Computed values

Q: What does r2SCAN give for the recoil ejection of ZnF from the surface of HF-modified (5.2 nm⁻²) reconstructed a-InGaZnO$_{4}$ surface with OH (ZnF with its bridging ligands kicked collectively along the outward normal, 3 Zn–O + 1 Zn–F + 1 F–Zn bonds to the surface, Zn depth 3.80 Å below the top atom, cell area 1.16 nm², 0 K) (remark: a learned potential made the glass)?
A: The avg. Bader charge (bonded F neighbors, pre-kick) is -0.79 e, the avg. Bader charge (bonded O neighbors, pre-kick) is -1.27 e and the avg. Bader charge (bonded Zn neighbors, pre-kick) is 1.40 e.